α-cristobalite SiO<sub>2</sub>(101) with a single-silanol density of 4.9 nm⁻², band of the Si-O stretch of O bonded to Mo and Si (mixed with the Mo-O stretch of O bonded to Mo and Si; one mode per cell) at the reacting site after the step O-Mo(NMe2)3* → O-MoH(NMe2)2* + MeN=CH2 (earlier: Mo(NMe2)4 binds at O-H and loses NMe2 as HNMe2), computational cell 1.6 nm² in area by rev-vdW-DF2 (remark: such values missed their lab check in r2SCAN+rVV10; the product may have lower forms) => harmonic wavenumber 1000 cm-1